First-principles data

compound, system, method, result
N2H4 on the (0001) surface of ruthenium precovered with 5.9 oxygen atoms per nm², 1.02 nm² cell, rev-vdW-DF2, shortest bond from adsorbate N to surface Ru 2.20 Å; N-H bond length within the adsorbate 1.03 Å; N-N bond length within the adsorbate 1.45 Å
BuNH2 adsorbed on bare RuO2(110), "coverage 0.85 per nm², intact", vdW-DF2, shortest bond from adsorbate N to surface Ru 2.23 Å
aniline adsorbed on bare RuAl(110), "coverage 1.00 per nm², intact", vdW-DF2, shortest bond from adsorbate N to surface Ru 2.42 Å